Calculated properties

| Compound | Symmetry | System | Method | Remark | Result | measured |
|---|---|---|---|---|---|---|
| LN-type zinc metatitanate | - | - | r2SCAN+rVV10 | - | formation energy per atom -2.69 eV/atom | ZnTiO3 (R-3): formation enthalpy = -309.1 kcal/mol (298 K) |
| As$_{4}$CaY$_{5}$ | P$\bar{3}$m1, No. 164 | - | r²SCAN | - | magnetization M 0.00 μB per atom | - |
| Au$_{2}$BaO$_{4}$ | Cmmm, No. 65 | - | r²SCAN | without LO-TO splitting | top zone-centre optical mode 596 cm-1 | - |
| Bi$_{3}$SbSe$_{4}$Te$_{2}$ | R3m, No. 160 | - | r2SCAN+rVV10 | without LO-TO splitting | top zone-centre optical mode 182 cm-1 | - |
| Bi$_{3}$CsPd$_{3}$ | P6$_{3}$/m, No. 176 | - | r2SCAN+rVV10, from the Fermi surface | - | direction-averaged plasma frequency 3.09 eV | - |
| RbSb | P2$_{1}$2$_{1}$2$_{1}$, No. 19 | - | r2SCAN+rVV10 | - | largest principal effective mass of holes 3.64 m₀; splitting between the top two valence bands at the VBM 0.14 eV; minimum interband spacing to the next-higher band over near-edge electron states 0.34 eV; minimum energy spacing between the highest and second-highest valence bands near the band edge 0.00 eV; electron Fermi surface complexity factor 1.2 | - |
| AlBO$_{6}$Sc$_{2}$ | C2/m, No. 12 | - | GGA-PBEsol | - | mean atomic volume 10.8 Å³ per atom | - |
| RaTe$_{3}$ | P$\bar{4}$2$_{1}$m, No. 113 | - | r2SCAN+rVV10 | - | calculated bandgap energy 1.16 eV | - |
| ThCr2Si2-type As$_{2}$BaNi$_{2}$ | - | - | r2SCAN+rVV10 | - | mean atomic volume 19.8 Å³ per atom | - |
| AlCuMg | Pnma, No. 62 | - | DFT-LDA | - | mean atomic volume 15.4 Å³ per atom | - |
| LiHgBi | F-43m | - | r²SCAN | - | formation energy per atom -0.22 eV/atom | - |
| Sc2HfSe3S | Amm2 | - | r2SCAN+rVV10 | - | flat-surface absorptance averaged over the solar spectrum 61 %; quasi-static Q$_{LSPR}$ (−ε$_{1}$/ε$_{2}$) at 633 nm 0.00; reflectance (633 nm) 11 %; visible light transmittance of a film 200 nm thick 9 %; variation of reflectance R with polarisation at 633 nm 5 points | - |
| As$_{2}$Li$_{2}$O$_{4}$Th$_{3}$ | I4/mmm, No. 139 | temperature: 300 | Boltzmann equation in PET-MAD, on a structure that the potential relaxed and DFT didn't | - | average lattice thermal conductivity at 300 K from the Boltzmann transport equation with a machine-learned potential 6.88 W/(m K); maximum directional lattice thermal conductivity κ$_{lat}$ at T = 300 K (BTE with MLIP force constants) 9.18 W/(m K); lowest directional lattice thermal conductivity at 300 K from the Boltzmann transport equation with a machine-learning interatomic potential 2.30 W/(m K); lattice thermal conductivity anisotropy ratio κ$_{max}$/κ$_{min}$ at 300 K (BTE, machine-learned potential) 3.99; average isotopically pure lattice thermal conductivity at 300 K (BTE, machine-learning potential) 7.12 W/(m K); MLIP-predicted mean relative line width of the phonon modes at 300 K from the Peierls-Boltzmann equation 1.4 % | - |
| LuRh2Ge2 | I4/mmm | element: Lu | r2SCAN, harmonic | - | single-axis r.m.s. atomic displacement √⟨u²⟩ of Lu at T = 298 K (r2SCAN meta-GGA) 0.092 Å | - |
| chalcopyrite zinc germanium phosphide | - | - | r²SCAN | - | high-frequency dielectric constant 10.57; lowest optical phonon frequency at Γ 102 cm-1; highest optical phonon frequency for q → 0 including the nonanalytic term 401 cm-1 | electronic permittivity = 10.07 (chalcopyrite) |
| PdTi3S6 | P31m | - | r²SCAN | - | magnetization M 0.00 μB per atom | - |
| Sc2W2AlC2N | P63/mmc | - | r²SCAN | - | mass per unit volume 8.24 g/cm^3; energy of cohesion 6.30 eV/atom; density of states at the Fermi energy 0.433 per eV per atom | - |
| Ag$_{6}$NaTe$_{4}$ | I4/mmm, No. 139 | - | r2SCAN+rVV10 | - | flat-surface absorptance averaged over the solar spectrum 67 %; quasi-static Q$_{LSPR}$ (−ε$_{1}$/ε$_{2}$) at 633 nm 0.00; reflectance (633 nm) 31 %; visible light transmittance of a film 10 nm thick 41 %; variation of reflectance R with polarisation at 633 nm 25 points; average interband ε$_{2}$ from 800 to 2500 nm 4.6 | - |
| Pt$_{3}$Sb$_{4}$Zr$_{3}$ | I$\bar{4}$3d, No. 220 | - | r²SCAN | - | calculated smallest direct band-gap energy E$_{g}$,dir 1.16 eV | - |
| AlSe$_{3}$Y | C2/m, No. 12 | - | rev-vdW-DF2 | - | calculated bandgap energy 1.34 eV | - |
| Br$_{2}$Ca$_{3}$Cu$_{2}$O$_{4}$ | I4/mmm, No. 139 | - | optB86b-vdW | - | formation energy per atom -2.03 eV/atom | - |
| SrBrCl | P4/nmm | - | GGA-PBEsol | - | mass per unit volume 4.09 g/cm^3 | - |
| hexagonal NbNaTe₂ | P6₃/mmc, no. 194 | - | an independent-particle absorption spectrum (r2SCAN+rVV10, shifted to G0W0's gap) | on G0W0's gap | Δn(1064 nm) 1.433; refractive index n (λ = 1064 nm) 4.17 | - |
| L1₁-ordered CuPt | - | - | r2SCAN+rVV10 | - | calculated bandgap energy 0.00 eV | - |